DFT results

MoTe₂, freestanding sheet | PBEsol | electron affinity χ: 3.73 eV
CaV2As2O10 in Fdd2 | PBE+U | volume per atom: 12.6 Å^3/atom